Calculated properties

Experiment gives unstrained Cu2ZnSiS4 (wurtz-stannite, Pmn21) a smallest direct gap of 3.39 eV (single crystal, E perpendicular to c, extrapolated to 0 K, piezoreflectance). When wurtz-stannite Cu2ZnSiS4 (+2.25% [001] uniaxial strain) is calculated with AM05, the calculated min. direct gap is 1.591 eV. We ran r²SCAN on ordered Sc0.75Ga0.25N (#65) and found that its calculated min. direct gap is 0.904 eV. When Hg2Zn2STe3 (#6) (under an applied pressure of 2 GPa) is calculated with HSEsol, the calculated min. direct gap is 0.185 eV. When ordered Cd0.8Zn0.2S (#119) is calculated with HSE06, the calculated min. direct gap is 2.284 eV. We ran LDA on 2H-WTe2 and found that its calculated min. direct gap is 1.085 eV. As measured, unstrained LuPO4 (I41/amd) has a band gap of 8.3 eV. When xenotime-type LuPO4 (-1.5% [001] uniaxial strain) is calculated with HSE06, the calculated min. direct gap is 8.124 eV. When KCdCl2Br (P4/mmm) is calculated with PBEsol, the calculated min. direct gap is 2.048 eV. We ran RS-DDH on Al3AsSb2 (#119) (+1.5% [001] uniaxial strain) and found that its calculated min. direct gap is 1.420 eV. We ran PBE0 on InGaAl2N4 (#12) (under an applied pressure of 8 GPa) and found that its calculated min. direct gap is 4.564 eV. We ran HSE06 on Mg2Cd2ZnSe5 (#44) and found that its calculated min. direct gap is 2.276 eV, its reciprocal of the direction-averaged inverse hole effective mass is 0.661 m_0, its Voigt–Reuss–Hill shear modulus is 18.62 GPa, its E_VRH is 49.83 GPa, its Hill-averaged Poisson ratio is 0.338 and its polycrystalline longitudinal elastic wave velocity v_l is 4.085 km/s. When KAgSe (P63/mmc) is calculated with LDA, the calculated min. direct gap is 0.265 eV. When Li3BrICl (#9) (+1.5% biaxial strain in (100), no Poisson relaxation) is calculated with r²SCANh, the calculated min. direct gap is 5.593 eV. We ran DD-r²SCANH+SOC on ZnGa2SiN4 (I-42m) (on the lattice of ZnGa2GeN4) and found that its calculated min. direct gap is 4.113 eV. When LiSnBr3 (#11) (applied [100]–[010] shear of +2.25%) is calculated with HSE12s, the calculated min. direct gap is 3.507 eV. Experimentally, ZnGeN2 (Pna21) has a band gap of 3.4 eV (photoluminescence). When chalcopyrite ZnGeN2 is calculated with HSE06@PBE, the calculated min. direct gap is 3.031 eV. When Na3SbSe4 (#121) is calculated with HSE06, the calculated min. direct gap is 2.644 eV. When Ca6STeSe4 (#12) is calculated with AM05, the calculated min. direct gap is 2.490 eV. We ran HSE06 on BeAg2GeS4 (#121) and found that its calculated min. direct gap is 1.852 eV. When Sr2ThLi2Te5 (#12) is calculated with LDA (VWN), the calculated min. direct gap is 1.104 eV. In the lab, unstrained SnO2 (P42/mnm) shows a band gap of 3.5 eV (approximate). When rutile SnO2 (P42/mnm) (+2% biaxial strain in the (100) plane) is calculated with HSE06, the calculated min. direct gap is 2.682 eV, the strain energy per atom is 8.892 meV/atom and the avg. in-plane stress (+ = tension) is 5.880 GPa. We ran HISS+SOC on Cu2TlAlTe4 (#121) and found that its calculated min. direct gap is 0.449 eV. We ran DD-RSH-CAM on S (#20) and found that its calculated min. direct gap is 3.536 eV. We ran optB86b-vdW+U on ordered Mg0.2Zn0.8S (#166) and found that its calculated min. direct gap is 0.845 eV. We ran HSE06 on B5N2PAs2 (#8) and found that its calculated min. direct gap is 1.932 eV.